Formula & Space group & Case & Functional & Remark & Result \\
\hline
the gas-phase reaction MoCl4(PMe3)2 → MoCl4(PMe3) + PMe3 & - & - & a collision-limit estimate on ωB97M-V//PBE0-D3(BJ) & not checked against measurements & log10 of an upper bound on the high-pressure rate constant in s⁻¹ (200 °C) 3.9; log10 of an upper bound on the high-pressure rate constant in s⁻¹ (300 °C) 6.3; log10 of an upper bound on the high-pressure rate constant in s⁻¹ (400 °C) 8.0 \\
hydroxylated monoclinic ZrO2(-111), with 4.5 bridging OH per nm² & - & O atom (in C3H5O2; bonded to C; accepting 2 H bonds from O) of reacted EtCOOH (split into C3H5O2 (on Zr) and H (on O)), coverage 0.75 per nm² & r2SCAN on r2SCAN+rVV10 geometries & other products may be lower & Bader charge of O (ground state) -1.25 e; Bader charge of O (with the core hole, counting its charge) -0.72 e; adsorbate's gain of Bader electrons with the core hole (which overstates the charge transfer) 0.20 \\
Al adatom on Al(1 ML)/Ru(0001), pseudomorphic & - & - & r2SCAN+rVV10 & this method missed its lab check on metal adatoms; the added element's arrangement is assumed & adsorption energy from the free atom (negative if bound) -2.736 eV \\
gas-phase reaction Si(NMe2)3(StBu) → Si(NMe2)3 + StBu & - & - & a collision-limit estimate on r2SCAN-D4//PBE0-D3(BJ) & not checked against measurements & log10 of an upper bound on the high-pressure rate constant in s⁻¹ (200 °C) -17.7; log10 of an upper bound on the high-pressure rate constant in s⁻¹ (300 °C) -11.0; log10 of an upper bound on the high-pressure rate constant in s⁻¹ (400 °C) -6.2 \\
tetragonal SnO2 (P42/mnm) with 4.17% of the Sn atoms replaced by W (1.1×10²¹ cm⁻³) & - & periodic dopants in charge state q = 0, undoped lattice parameters from r2SCAN, w/o SOC & r²SCAN & the same calculation in HSE06 missed its lab check; dopant states pin the Fermi level, so the carrier count is an estimate & optical effective mass along c (undoped host with as many electrons in rigid bands) 0.332 m_e; optical effective mass perpendicular to c (undoped host with as many electrons in rigid bands) 0.405 m_e \\
reaction Co(iPr-amd)2* → Co(iPr-amd)* + iPr-amd* on Co/Si-terminated CoSi(100) & - & iPr-amd: N,N'-diisopropylacetamidinate & harmonic transition-state theory on RPBE//rev-vdW-DF2 & may be bound too weakly, as this method favours another spin; the barrier may be far too high, as the path may not begin at the reactant's lowest pose; only an estimate, as no saddle converged & log10 of the backward rate constant in s⁻¹ (300 °C, per site at unit coverages) -11.8; log10 of the reaction probability per collision from the gas (300 °C) -19.2 \\
tetragonal (P42/nmc) ZrO2 co-doped with 3.12 at.% Sr and 3.12 at.% Mo (cation basis) & - & unstressed, disorder represented by a single Zr30SrMoO64 quasirandom cell & r2SCAN+rVV10 & - & mean Born effective charge of Sr 2.57 e; mean Born effective charge of Zr 5.46 e; mean Born effective charge of Mo 5.69 e; mean Born effective charge of O -2.69 e \\
CuAl2 & I4/mcm & free-standing 0.65 nm diameter [001] nanowire, 11 atoms per repeat, as Al7Cu4, 300 K, current along the wire & r²SCAN & not checked against measurements; partly reconstructed from the ideal cut & ballistic conductance 2.63 G₀; ballistic conductance per cross-sectional area 0.618 ×10¹⁵ S/m²; ratio to the bulk's ballistic conductance per area 0.554; ratio to the bulk's conductivity (at the same constant relaxation time) 0.395 \\